compound, case, method, remark, result
α-cristobalite SiO2 (101) with silanol number αOH = 4.9 nm⁻² (single silanols), "C atom (in C6H21HfN3O4Ta; bonded to 3 H and N; one of 6 alike) of the adsorbed product of the step Ta-O-H* + Hf(NMe2)4 → Ta-O-Hf(NMe2)3* + HNMe2 (earlier: TaCl5 binds at O-H and loses Cl as HCl, then H2O replaces the grafted group's Cl with OH, releasing HCl (four times)), coverage = 0.61/nm2", HSE06 ΔSCF on r2SCAN+rVV10 geometries, not checked against measurements; the product may have lower forms, "core-level C 1s binding-energy shift (relative to C bonded to 3 H and N in gaseous Hf(NMe2)4, a mean over 8 such atoms) -0.31 eV"
bare alpha-Al2O3 (0001), "C atom (in CO; bonded to O, and to Al of the surface) of the adsorbed product of the step CCTBA → CO* + C11H10Co2O5* (CCTBA dissociates at its Co-C bond), coverage = 0.73/nm2", r2SCAN ΔSCF on r2SCAN+rVV10 geometries, "not checked against measurements; the product may have lower forms; less sure, as electrons probably drifted into a level that the hole pulls down; functionals disagree widely", "core-level C 1s binding-energy shift (relative to C bonded to O and Co in gaseous CCTBA, a mean over 6 such atoms) 0.14 eV; final-state (screening) part of the C 1s shift (relative to C bonded to O and Co in gaseous CCTBA, a mean over 6 such atoms) -0.88 eV"
Ru(0001) slab with an ordered (2×2) overlayer of O adatoms in threefold hcp positions (¼ monolayer), "C atom (bonded to 2 F, and to 2 Ru of the surface) of intact adsorbed CF2, coverage = 0.99/nm2", PBEsol ΔSCF on r2SCAN+rVV10 geometries, "not checked against measurements; at best metastable, as a reacted form is lower", "core-level C 1s binding-energy shift (relative to C bonded to 2 F in gaseous CF2, after adding the adsorbate-free surface's work function) -5.89 eV"
bare TiN (100) substrate, "C atom (in C6H18HfN3; bonded to 3 H and N; one of 6 alike) of the adsorbed product of the step Hf(NMe2)4 → Hf(NMe2)3* + NMe2*, coverage = 0.86/nm2", RPBE ΔSCF on r2SCAN+rVV10 geometries, not checked against measurements; the program warned about the relaxation's electronic state; the product may have lower forms; the hole is probably overscreened in this small cell, "core-level C 1s binding-energy shift (relative to C bonded to 3 H and N in gaseous Hf(NMe2)4, a mean over 8 such atoms, after adding the adsorbate-free surface's work function) -1.63 eV"
bare β-Si3N4(0001), "C atom (bonded to H, 2 C and Ru; one of 6 alike) of intact adsorbed Ru(EtCp)2, coverage 0.67 per nm²", HSE06 ΔSCF on r2SCAN+rVV10 geometries, "not checked against measurements; the surface is metastable, as it has a lower form; partly dissociated, with a bond stretched by over 18%", "core-level C 1s binding-energy shift (relative to C bonded to H, 2 C and Ru in gaseous Ru(EtCp)2, a mean over 6 such atoms) 0.43 eV"
uncovered (111) face of iridium, "C atom (bonded to O and 3 C) of intact adsorbed tBuOH, coverage = 0.98/nm2", r2SCAN ΔSCF on r2SCAN+rVV10 geometries, not checked against measurements, "core-level C 1s binding-energy shift (relative to C bonded to O and 3 C in gaseous tBuOH, after adding the adsorbate-free surface's work function) -0.20 eV; initial-state part of the C 1s shift (relative to C bonded to O and 3 C in gaseous tBuOH, after adding the adsorbate-free surface's work function) 1.83 eV; final-state (screening) part of the C 1s shift (relative to C bonded to O and 3 C in gaseous tBuOH, after adding the adsorbate-free surface's work function) -2.03 eV"
hydroxyl-covered β-Ga2O3(010) slab with 5.8 terminal and 5.8 bridging OH per nm² of surface, "C atom (in C4H10GaO3; bonded to 2 H, C and Ga; C-C 1.54 Å, C-Ga 1.97 Å) of the adsorbed product of the step O-GaEt2* + O3 → O-GaEt(CH2CH2-OOOH)* (earlier: GaEt3 binds at O-H and loses Et as C2H6), coverage = 0.73/nm2", HSE06 ΔSCF on r2SCAN+rVV10 geometries, not checked against measurements; the product may have lower forms, "core-level C 1s binding-energy shift (relative to C bonded to 2 H, C and Ga in gaseous GaEt3) -0.92 eV"
bare (100)-oriented silicon surface with asymmetric dimers in a primitive (2×2) pattern, "C atom (in C5H5; bonded to H and 2 C; C-C 1.36 to 1.47 Å; one of 2 alike) of the adsorbed product of the step MgCp2 → Mg(C5H5)* + C5H5*, coverage = 0.85/nm2", PBEsol ΔSCF on r2SCAN+rVV10 geometries, "not checked against measurements; the product may have lower forms; less sure, as electrons probably drifted into a level that the hole pulls down", "core-level C 1s binding-energy shift (relative to C bonded to H, 2 C and Mg in gaseous MgCp2) -0.53 eV"